DFT results

| Crystal | Space group | Theory | Result |
|---|---|---|---|
| RbBa₂P₅O₁₅ | Pc, monoclinic | HSE06 | computed band gap 7.1 eV |
| Ti₆Pd₅Au | Immm, orthorhombic | r2SCAN | bulk modulus 163 GPa |